Calculated properties

Q: What does PBE give for a neutral N-on-Ga antisite in ScGaN2 (Pmmn) (32-atom cell, from the pure elements)?
A: The formation energy is 4.88 eV.

Task: estimate the PBEsol result for a neutral La-on-Y antisite (site 1 of 3) in La2Y3LuO9 (Cm) (30-atom cell, from the pure elements) (remark: doubtful: it includes the strain energy of another functional's geometry).
Answer: formation energy 0.34 eV

Q: What does PET-MAD-S 1.6 (machine-learned potential) give for a neutral Se-on-Si antisite in Sr5Si2Se (P4/mmm) (32-atom cell, from the pure elements)?
A: The formation energy is -4.12 eV.

Task: estimate the PBEsol result for a neutral Zn vacancy in Mg2ZnO3 (Immm) (under +1.5% of biaxial strain in the (001) plane ({110} on the underlying cubic axes), 30-atom cell, from the pure elements).
Answer: formation energy 4.88 eV

Task: estimate the r2SCAN result for the N(i)[0] defect in CuAl2-type AgIn2 (24-atom cell, Ag-rich) (remark: doubtful: it includes the strain energy of another functional's geometry).
Answer: formation energy 1.27 eV

Task: estimate the vdW-DF-C09 result for a neutral C vacancy (site 1 of 2) in graphite (C) (P63/mmc) (48-atom cell, from the pure elements) (remark: doubtful: it includes the strain energy of another functional's geometry).
Answer: formation energy 8.09 eV

Q: What does SevenNet-l3i5 (machine-learned potential) give for the Cu(i)[0] defect in SrCd2As2 (No. 164) (under +1.2% of biaxial strain in the (0001) plane (on the ordered crystal's own axes), 30-atom cell, from the pure elements)?
A: The formation energy is 0.87 eV.

Q: What does LDA give for a neutral Tl interstitial in TlI (I4/mmm) (under +1% of biaxial strain in the (001) plane, 32-atom cell, I-rich) (remark: doubtful)?
A: The formation energy is 2.52 eV.

Task: estimate the BLYP result for a neutral In-on-Li antisite in InLiO (P4/mmm) (under -1.5% of biaxial strain in the (001) plane (on the ordered crystal's own axes), 24-atom cell, from the pure elements) (remark: doubtful: it includes the strain energy of another functional's geometry).
Answer: formation energy 2.89 eV

Task: estimate the PBEsol result for the V(C)[0] defect (site 1 of 2) in Hf7ZrC4N4 (No. 42) (32-atom cell, from the pure elements).
Answer: formation energy 2.04 eV

Task: estimate the PET-OMat-S (machine-learned potential) result for the Li(i)[0] defect in YScN2 (No. 156) (36-atom cell, from the pure elements).
Answer: formation energy 1.52 eV

Q: What does PBEsol give for the V(Zn)[0] defect in Mg2CdZnO4 (No. 25) (32-atom cell, from the pure elements) (remark: doubtful)?
A: The formation energy is 4.00 eV.

Q: What does WC give for the V(Si)[0] defect (site 10 of 10) in ordered Sn0.0625Ge0.0625Si0.875 (No. 8) (32-atom cell, from the pure elements) (remark: doubtful: it includes the strain energy of another functional's geometry)?
A: The formation energy is 1.80 eV.

Q: What does r2SCAN give for the V(Si)[0] defect in Ti3MoSi2C6 (No. 5) (36-atom cell, from the pure elements)?
A: The formation energy is 3.37 eV.

Q: What does SevenNet-0 (machine-learned potential) give for the V(F)[0] defect in CaF2 (calcium fluoride) (No. 225) (24-atom cell, F-rich)?
A: The formation energy is 6.87 eV.

Q: What does PET-MAD-S 1.6 (machine-learned potential) give for the Al(Sc)[0] defect (site 1 of 2) in Sc2AlN3 (No. 12) (36-atom cell, from the pure elements)?
A: The formation energy is 1.68 eV.